a regular Si-Si bond with added 2 F near the interface of SiO2 on Si(001) (model 2) (1.9 Å into the Si from interface 1) was studied in HSE06 (remark: one site in one model; the defect moves or rebonds away from this site), where its net magnetic moment (spin only) in charge state +1 equals 1 Bohr magnetons and its Hirshfeld spin population of the most spin-polarized atom, Si, charge state +1 equals 0.32 Bohr magnetons.
Within HSE06, a V_Ga–H complex near the a-Al2O3/a-InGa3Zn2O8 interface (2.2 Å into the amorphous InGa3Zn2O8 from interface 1) (remark: one site in one model) is found to have a net magnetic moment (spin only) in charge state +2 of 2 Bohr magnetons, a minimum bond length at the H atom (H–O bond), charge state +2 of 0.973 Å, an IAO charge on the hydrogen atom (q = +2) of 0.38 e and a Hirshfeld spin population of the most spin-polarized atom, O, charge state +2 of 0.96 Bohr magnetons.
an adatom of Au on free-standing monolayer 2H-MoS2 was studied in HSE06 (remark: such sites, shapes and spins missed their lab check), where its total spin magnetization for charge state +1 equals 0.0 Bohr magnetons, its distance from Au to the nearest S atom, charge state q = +1 equals 2.25 Å, its out-of-plane height of Au above the monolayer's outer atomic plane in the +1 charge state equals 2.19 Å, its q_Bader(Au), charge state +1 equals 0.36 e, its total spin magnetization for charge state 0 equals 1 Bohr magnetons and its distance from Au to the nearest S atom, charge state q = 0 equals 2.38 Å.
near-interfacial oxygen vacancy in the Al2O3/Ge(001) system (3.4 Å into the amorphous Al2O3 from interface 2, the lower (001) face of Ge against Al2O3, at a site bonded to 3 Al) was studied in HSE06 (remark: one site in one model), where its net magnetic moment (spin only) in charge state +2 equals 0.00 Bohr magnetons and its shortest distance between Al atoms on opposite sides of the vacancy, charge state +2 equals 4.25 Å.
Within HSE06, an O vacancy next to 2 substitutional N on 2 neighboring O sites, near the interface of amorphous HfO2 on amorphous In3GaZn2O8 (0.1 Å into the amorphous HfO2 from interface 1) (remark: one site in one model; the defect moves or rebonds away from this site) is found to have a net magnetic moment (spin only) in charge state +3 of 1 Bohr magnetons and a Hirshfeld spin population of the most spin-polarized atom, N, charge state +3 of 0.42 Bohr magnetons.
V_O near the interface of SiO2 and Si3N4, with SiO2 on top (0.2 Å into the amorphous Si3N4 from interface 1, at a site bonded to 2 Si) was studied in HSE06 (remark: one site in one model), where its net magnetic moment (spin only) in charge state 0 equals 0.00 Bohr magnetons and its shortest distance between Si atoms on opposite sides of the vacancy, charge state 0 equals 2.43 Å.
a Ga dangling bond (backed by two As and one O) with Mg in place of the Ga near the interface of Al2O3 on Ga-terminated GaAs(001) (0.7 Å into the GaAs from interface 1, the upper cation-terminated (001) face of GaAs against Al2O3) was studied in HSE06 (remark: one site in one model; the defect moves or rebonds away from this site), where its net magnetic moment (spin only) in charge state +2 equals 0.00 Bohr magnetons, its minimum bond length at the Mg atom (Mg–O bond), charge state +2 equals 1.937 Å and its IAO charge on the magnesium atom (q = +2) equals 1.61 e.
an O vacancy near the interface of amorphous Al2O3 on amorphous SiO2 (1.2 Å into the amorphous Al2O3 from interface 1, at a site bonded to 3 Al) was studied in HSE06 (remark: one site in one model), where its net magnetic moment (spin only) in charge state 0 equals 0.00 Bohr magnetons and its shortest distance between Al atoms on opposite sides of the vacancy, charge state 0 equals 2.87 Å.